We ran DFT-r2SCAN on substitutional Se on the Ga site (Se(Ga)) (site 2 of 2) in alpha′-Ga2S3 in Cc (x_Se = 25%) (remark: doubtful) and found that its lattice constant a is 11.31 Å.
When substitutional Ga on the Si site (Ga(Si)) (site 1 of 2) in two-layer pseudowollastonite (CaSiO3) (on 1 of 6 sublattice sites) is calculated with DFT-r2SCAN, the lattice constant a is 11.90 Å, the lattice constant b is 6.876 Å, the lattice constant c is 10.56 Å, the mean distance from the doped site to its 4 nearest neighbours is 1.823 Å and the change in volume per atom is 1.629 %.
We ran DFT-r2SCAN on substitutional Ti on the In site (Ti(In)) in In2SSe2 in I4_1md (on 1 of 12 sublattice sites) and found that its lattice constant a is 7.479 Å, its lattice constant c is 12.07 Å, its mean distance from the doped site to its 4 nearest neighbours is 2.465 Å and its change in volume per atom is -0.772 %.
We ran DFT-r2SCAN on substitutional Nb on the Pd site (Nb(Pd)) in Pd2In3 in P-3m1 (x_Nb = 5.56%) and found that its lattice constant a is 4.571 Å, its lattice constant c is 5.578 Å, its mean distance from the doped site to its 11 nearest neighbours is 2.934 Å and its change in volume per atom is 1.067 %.
When substitutional Fe on the Cu site (Fe(Cu)) (next to 8 Al, 4 Cu and 2 Ni) in PtNi2Cu3Al6 in Fmm2 (on 1 of 6 sublattice sites) is calculated with DFT-PBEsol, the lattice constant a is 5.879 Å, the lattice constant b is 5.886 Å, the lattice constant c is 17.52 Å, the mean distance from the doped site to its 14 nearest neighbours is 2.683 Å and the change in volume per atom is -0.892 %.
We ran DFT-HSE06 on Cs3ReO5 in Cmcm and found that its lattice constant a is 9.763 Å, its lattice constant b is 8.976 Å and its lattice constant c is 9.114 Å.
When Sn2Pb2SeTe3 in Cm is calculated with DFT-PBEsol, the lattice constant a is 7.694 Å, the lattice constant b is 4.440 Å, the lattice constant c is 14.73 Å, the density is 7.464 g/cm³, the mean distance to the nearest neighbour is 3.105 Å and the mean distance from Pb to its 6 nearest neighbours is 3.174 Å.
When delafossite CuInO2 is calculated with DFT-r2SCAN, the lattice constant a is 3.307 Å and the lattice constant c is 17.32 Å. In experiments on CuInO2 (R-3m), a = 3.292, c = 17.388 Å (delafossite).
We ran DFT-HSE06 on RbICl6 in R-3m and found that its lattice constant a is 10.37 Å, its lattice constant c is 8.672 Å, its density is 2.620 g/cm³, its mean distance to the nearest neighbour is 2.598 Å and its mean distance from Rb to its 12 nearest neighbours is 3.748 Å.
When substitutional Bi on the Ge site (Bi(Ge)) in MnGe2 in I4/mcm (on 1 of 16 sublattice sites) is calculated with DFT-PBEsol, the lattice constant a is 5.917 Å, the lattice constant c is 4.988 Å, the mean distance from the doped site to its 15 nearest neighbours is 2.982 Å and the change in volume per atom is 3.276 %.
When substitutional In on the Cd site (In(Cd)) (site 2 of 7) in MgCd7S4Se4 in P1 (on 1 of 14 sublattice sites) is calculated with DFT-r2SCAN, the lattice constant a is 4.256 Å, the lattice constant b is 8.135 Å, the lattice constant c is 13.15 Å, the mean distance from the doped site to its 4 nearest neighbours is 2.622 Å and the change in volume per atom is 1.084 %.
We ran DFT-r2SCAN on IrCuAl2 in Fm-3m and found that its lattice constant a is 5.972 Å.
When substitutional Sb on the Ta site (Sb(Ta)) in D022 TaAl3 in I4/mmm (on 1 of 9 sublattice sites) is calculated with DFT-r2SCAN, the lattice constant a is 3.880 Å, the lattice constant c is 8.517 Å, the mean distance from the doped site to its 12 nearest neighbours is 2.904 Å and the change in volume per atom is 2.468 %.
When ordered CoGa0.2Al0.8 in P4/mmm is calculated with DFT-r2SCAN, the lattice constant a is 2.828 Å, the lattice constant c is 14.13 Å, the density is 6.940 g/cm³, the mean distance to the nearest neighbour is 2.447 Å and the shortest distance between two atoms is 2.445 Å.
We ran DFT-r2SCAN on substitutional O on the P site (O(P)) (next to 3 Hf and 3 Ti) in Hf3TiBi2P2 in P3m1 (x_O = 12.5%) and found that its lattice constant a is 3.765 Å, its lattice constant c is 13.20 Å, its mean distance from the doped site to its 6 nearest neighbours is 2.344 Å and its change in volume per atom is -1.923 %.
We ran DFT-r2SCAN on Ca2Sc2Sb2P in I4/mmm and found that its lattice constant a is 4.878 Å, its lattice constant c is 16.07 Å, its density is 3.860 g/cm³, its mean distance to the nearest neighbour is 2.746 Å and its shortest distance between two atoms is 2.439 Å.